First-principles data

Compound & Space group & System & Functional & Remark & E$_f$ [eV] \\
\hline
Ni5InP & P4/mmm & neutral Ni vacancy (12-fold site), 28-atom cell, from the pure elements & r2SCAN+rVV10 & - & 0.62 \\
TaW6Al & P4/mmm & neutral Ta vacancy, 32-atom cell, from the pure elements & PET-OMAD-S (machine-learned potential) & - & 3.93 \\
strontium bismuth zirconium oxide SrBi$_2$ZrO$_6$ & R3, #146 & neutral missing Zr atom, 40-atom cell, from the pure elements & r2SCAN+D3(BJ) & - & 12.29 \\
lithium iron oxide LiFeO$_3$ & R$\bar{3}$, #148 & neutral missing Li atom, 40-atom cell, from the pure elements & r²SCAN & - & 5.64 \\
half-Heusler HfRhAs & F$\bar{4}$3m, #216 & neutral interstitial Rh, 24-atom cell, from the pure elements & HSE & doubtful: it includes the strain energy of another functional's geometry & 1.69 \\
ordered Sn$_{0.5}$Ge$_{0.25}$Si$_{0.25}$O$_2$ & P2/m, #10 & neutral Si-on-Sn antisite defect, 48-atom cell, from the pure elements & MACE-MPA-0 (machine-learned potential) & - & -2.41 \\
Y6Ge3Se2Te & C2/m & neutral Y vacancy (next to 3 Ge, 2 Se and 1 Te), 36-atom cell, from the pure elements & PET-OMAD-S (machine-learned potential) & - & 4.70 \\
SnSiGe2 & P-4m2 & neutral Sn vacancy, 32-atom cell, from the pure elements & HSE & doubtful: it includes the strain energy of another functional's geometry & 2.83 \\